DFT results

At the LAK on r2SCAN geometries level, an O atom (bonded to 1 In, 1 Ga and 1 Zn; 2.97 Å from the defect) at an O vacancy (charge 0; the missing O was bonded to 1 In, 1 Ga and 2 Zn; nearest metals Ga at 1.7 Å, Zn at 1.8 Å, Zn at 2.3 Å, In at 2.4 Å and Zn at 3.2 Å) in amorphous InGaZnO4 (remark: such values missed their lab check; a learned potential made the glass) shows a ¹⁷O NMR quadrupolar coupling parameter C_Q of 4.86 MHz.